DFT results

InP in P6₃mc, #186, I2 stacking fault on (0001) by PBEsol on r2SCAN geometries -> potential energy offset for electrons across the fault, cation-face side minus anion-face side -0.024 eV
GaSb in F-43m, intrinsic stacking fault on (111), under 3% tensile strain along the plane's normal, counting the work against that constant stress by LDA on r2SCAN geometries -> potential energy offset for electrons across the fault, cation-face side minus anion-face side -0.024 eV
SiC in F-43m, intrinsic stacking fault on (111), under 2% compressive biaxial strain in the plane by HSE06 on r2SCAN geometries -> potential energy offset for electrons across the fault, cation-face side minus anion-face side 0.215 eV
GaP in P6₃mc, #186, I2 stacking fault on (0001) by PBEsol on r2SCAN geometries -> potential energy offset for electrons across the fault, cation-face side minus anion-face side 0.009 eV
BeO in P63mc, I1 stacking fault on (0001), under 2% tensile biaxial strain in the plane by LDA on r2SCAN geometries -> potential energy offset for electrons across the fault, cation-face side minus anion-face side -0.169 eV
ZnTe in F4̄3m, #216, intrinsic SF on (111), under 3% tensile strain along the plane's normal, counting the work against that constant stress by HSE06 on r2SCAN geometries -> potential energy offset for electrons across the fault, cation-face side minus anion-face side -0.008 eV
AlSb in F4̄3m, #216, intrinsic SF on (111) by PBEsol on r2SCAN geometries -> potential energy offset for electrons across the fault, cation-face side minus anion-face side 0.008 eV
ZnO in P6₃mc, #186, I2 stacking fault on (0001), under 2% tensile biaxial strain in the plane by HSE06 on r2SCAN geometries -> potential energy offset for electrons across the fault, cation-face side minus anion-face side -0.312 eV
AlAs in F4̄3m, #216, four-layer hexagonal inclusion on (111), both faces together by HSE06 on r2SCAN geometries -> potential energy offset for electrons across the fault, cation-face side minus anion-face side 0.104 eV
AlN in P63mc, I2 stacking fault on (0001), under 3% tensile strain along the plane's normal, counting the work against that constant stress by LDA on r2SCAN geometries -> potential energy offset for electrons across the fault, cation-face side minus anion-face side -0.404 eV
InN in P6₃mc, #186, I2 stacking fault on (0001), under 2% tensile biaxial strain in the plane by HSE06 on r2SCAN geometries -> potential energy offset for electrons across the fault, cation-face side minus anion-face side -0.316 eV
ZnS in F-43m, intrinsic stacking fault on (111), under 3% compressive strain along the plane's normal, counting the work against that constant stress by LDA on r2SCAN geometries -> potential energy offset for electrons across the fault, cation-face side minus anion-face side 0.014 eV